First-principles data

crystal	functional	remark	result
amorphous Si0.77Ca0.23O1.77	r2SCAN+rVV10	a learned potential made the glass	mass density (ρ) 2.51 g cm⁻³
amorphous aluminum silicon oxynitride (Al0.89Si0.11O0.698N0.571)	DFT-r2SCAN	a learned potential made the glass	low-frequency dielectric constant 9.471
amorphous Zr0.56Nb0.26Hf0.18O2.13	r2SCAN+rVV10	a learned potential made the glass	mass density (ρ) 5.983 g cm⁻³; modulus of elasticity 127.826 GPa; mean cationic coordination number ⟨CN⟩ 6.409; average bond length 2.097 Å; formation energy E_f -3.446 eV per atom
amorphous C-Si-N (31 at.% Si and 30 at.% N, balance C, mass density 3.157 g cm⁻³)	r2SCAN+rVV10	a learned potential made the glass	p 9.3 GPa